{"compound": "VMo2C2", "space_group": "Pca21, orthorhombic", "method": "a learned potential, on a structure that the potential relaxed and DFT didn't", "mean atomic volume of the structure optimised with a machine-learned potential and not with DFT [A^3/atom]": 11.02, "energy of formation ΔE_f from a machine-learned interatomic potential at the geometry optimized with that potential rather than DFT [eV/atom]": -0.246, "MLP-predicted formation energy with respect to competing phases for a structure relaxed by the MLP only, without DFT [meV per atom]": 59}
{"compound": "Na7Mn2Cl9F2", "space_group": "Immm, orthorhombic", "method": "a learned potential, on a structure that the potential relaxed and DFT didn't", "mean atomic volume of the structure optimised with a machine-learned potential and not with DFT [A^3/atom]": 20.93, "energy of formation ΔE_f from a machine-learned interatomic potential at the geometry optimized with that potential rather than DFT [eV/atom]": -2.157, "MLP-predicted formation energy with respect to competing phases for a structure relaxed by the MLP only, without DFT [meV per atom]": 41}
{"compound": "Sr7Ti2O11", "space_group": "C2/m, monoclinic", "method": "a learned potential, on a structure that the potential relaxed and DFT didn't", "mean atomic volume of the structure optimised with a machine-learned potential and not with DFT [A^3/atom]": 14.64, "energy of formation ΔE_f from a machine-learned interatomic potential at the geometry optimized with that potential rather than DFT [eV/atom]": -3.251, "MLP-predicted formation energy with respect to competing phases for a structure relaxed by the MLP only, without DFT [meV per atom]": 43}
{"compound": "ScIr2Sb", "space_group": "P63/mmc, hexagonal", "method": "a learned potential, on a structure that the potential relaxed and DFT didn't", "mean atomic volume of the structure optimised with a machine-learned potential and not with DFT [A^3/atom]": 17.71, "energy of formation ΔE_f from a machine-learned interatomic potential at the geometry optimized with that potential rather than DFT [eV/atom]": -0.592, "MLP-predicted formation energy with respect to competing phases for a structure relaxed by the MLP only, without DFT [meV per atom]": 158}
{"compound": "Li14Si3O13", "space_group": "C2, monoclinic", "method": "a learned potential, on a structure that the potential relaxed and DFT didn't", "mean atomic volume of the structure optimised with a machine-learned potential and not with DFT [A^3/atom]": 9.29, "energy of formation ΔE_f from a machine-learned interatomic potential at the geometry optimized with that potential rather than DFT [eV/atom]": -2.539, "MLP-predicted formation energy with respect to competing phases for a structure relaxed by the MLP only, without DFT [meV per atom]": 85}
{"compound": "CsCoOF", "space_group": "I212121, orthorhombic", "method": "a learned potential, on a structure that the potential relaxed and DFT didn't", "mean atomic volume of the structure optimised with a machine-learned potential and not with DFT [A^3/atom]": 18.69, "energy of formation ΔE_f from a machine-learned interatomic potential at the geometry optimized with that potential rather than DFT [eV/atom]": -1.821, "MLP-predicted formation energy with respect to competing phases for a structure relaxed by the MLP only, without DFT [meV per atom]": 227}
{"compound": "GdAgHg6", "space_group": "Fm-3m", "method": "a learned potential, on a structure that the potential relaxed and DFT didn't", "mean atomic volume of the structure optimised with a machine-learned potential and not with DFT [A^3/atom]": 22.13, "energy of formation ΔE_f from a machine-learned interatomic potential at the geometry optimized with that potential rather than DFT [eV/atom]": -0.158, "MLP-predicted formation energy with respect to competing phases for a structure relaxed by the MLP only, without DFT [meV per atom]": 91}
{"compound": "Zr3I2BrCl3", "space_group": "P21/m, monoclinic", "method": "a learned potential, on a structure that the potential relaxed and DFT didn't", "mean atomic volume of the structure optimised with a machine-learned potential and not with DFT [A^3/atom]": 25.61, "energy of formation ΔE_f from a machine-learned interatomic potential at the geometry optimized with that potential rather than DFT [eV/atom]": -1.496, "MLP-predicted formation energy with respect to competing phases for a structure relaxed by the MLP only, without DFT [meV per atom]": 66}